Simulation summary

Formula & Space group & Case & Method & E$_{surf}$ [J/m^2] \\
\hline
Zr2CoNiGeSb & I212121 & (001) surface, no spin & r2SCAN & 1.9 \\